polar Pca2₁ ZrO2 with cation-site fractions of 3.12% Ba and 3.12% Mo (at zero stress, single quasirandom Zr30BaMoO64 supercell without domain walls, tensor axes: 1 long axis, 3 along P (P = 0 in fluorite)) was studied in GGA-PBEsol (remark: not checked against measurements), where its thin-film piezoelectric coefficient d33,f along c, substrate-clamped equals -6.19 pm/V.